Computed values

r2SCAN+rVV10 shifted to the HSE06 gap run on C8H10FN3O5 (space group P21) finished: real part of the refractive index for E ∥ b at 589 nm = 1.61, real part of the refractive index at 589 nm with the electric field 39° off the a axis = 1.62, n at 589 nm along the indicatrix axis 48° from the crystallographic c axis = 1.78
r2SCAN+U shifted to the HSE06 gap run on LiMoO2 (space group C2/m) finished: index of refraction at 589 nm for light polarized perpendicular to the ab-plane = 2.18, refractive index n_a at 589 nm = 2.53, real part of the refractive index for E ∥ b at 589 nm = 2.55
r2SCAN shifted to the HSE06 gap run on CuMo2O7 (space group P2/c) finished: refractive index n_a at 589 nm = 1.92, real part of the refractive index for E ∥ b at 589 nm = 2.09, real part of the refractive index for E ∥ c at 589 nm = 2.15
r2SCAN+rVV10 shifted to the HSE06 gap run on C6H12Cl4Hg2N4 (space group Fddd) finished: refractive index n_a at 589 nm = 1.95, real part of the refractive index for E ∥ b at 589 nm = 1.84, real part of the refractive index for E ∥ c at 589 nm = 1.83
r2SCAN shifted to the HSE06 gap run on Ba2 Cu2 F11 Y1 (space group P32) finished: ordinary refractive index at 589 nm = 1.52, real part of the refractive index for E ∥ c at 589 nm = 1.51
r2SCAN shifted to the HSE06 gap run on B8 O1 (space group Pm) finished: n at 589 nm along the indicatrix axis 22° from the crystallographic c axis = 2.57, real part of the refractive index at 589 nm with the electric field 25° off the a axis = 2.58, real part of the refractive index for E ∥ b at 589 nm = 2.59
r2SCAN+rVV10 shifted to the HSE06 gap run on Cl2 Cs1 I1 (space group R-3m) finished: ordinary refractive index at 589 nm = 1.50, real part of the refractive index for E ∥ c at 589 nm = 2.05
r2SCAN shifted to the HSE06 gap run on As2 Cd1 Li2 Mg1 (space group P-4m2) finished: ordinary refractive index at 589 nm = 3.28, real part of the refractive index for E ∥ c at 589 nm = 3.32